- zinc-blende GaP in F-43m, Mg on Ga's site next to N on P's site, charge -1, C3v symmetry: DFT (r2SCAN) ⟨d(N–Ga)⟩ (defect N, 3 neighbors, 64-site cell, 1 k-point) 2.014 angstrom, defect bond length d_Mg-N from a single-k-point calculation in the 64-site supercell 2.112 angstrom, total spin magnetic moment 0 Bohr magnetons